Compound  System  Functional  Remark  Result
isolated slab with 5 metal-atom layers built from bulk antipolar Pbca HfO<sub>2</sub> in the (201) orientation  orientation given in the axes of a 10.0 × 5.2 × 5.0 Å cell, both faces clean  r²SCAN+rVV10  not checked against measurements; it may have no barrier to the lower form; only metastable  cation Bader charge averaged over cation layer 1 (layer 1 at the face with the higher vacuum level) 2.58 e; cation Bader charge averaged over cation layer 2 (layer 1 at the face with the higher vacuum level) 2.64 e; cation Bader charge averaged over cation layer 3 (layer 1 at the face with the higher vacuum level) 2.66 e; cation Bader charge averaged over cation layer 4 (layer 1 at the face with the higher vacuum level) 2.64 e; cation Bader charge averaged over cation layer 5 (layer 1 at the face with the higher vacuum level) 2.58 e
slab model of the orthorhombic Pca21 Hf<sub>0.5</sub>Zr<sub>0.5</sub>O<sub>2</sub> (010) surface (free-standing, 8 cation layers)  spontaneous polarization along c, Hf and Zr on alternating atomic planes, 2:1 F-for-O exchange, 2 O replaced per 27 Å² of each surface  r²SCAN+rVV10  not checked against measurements  average cation Bader charge in cation layer 1 from the surface (averaged over both surfaces) 2.76 e; average cation Bader charge in cation layer 2 from the surface (averaged over both surfaces) 2.68 e; average cation Bader charge in cation layer 3 from the surface (averaged over both surfaces) 2.67 e; average cation Bader charge in cation layer 4 from the surface (averaged over both surfaces) 2.67 e
free-standing (112) slab of tetragonal (P42/nmc) ZrO<sub>2</sub> with 8 cation layers  +3% biaxially strained bare slab, indexed to a 3.6 × 3.6 × 5.2 Å cell  r²SCAN+rVV10  not checked against measurements; it may have no barrier to the lower form; only metastable  average cation Bader charge in cation layer 1 from the surface (averaged over both surfaces) 2.58 e; average cation Bader charge in cation layer 2 from the surface (averaged over both surfaces) 2.66 e; average cation Bader charge in cation layer 3 from the surface (averaged over both surfaces) 2.68 e; average cation Bader charge in cation layer 4 from the surface (averaged over both surfaces) 2.70 e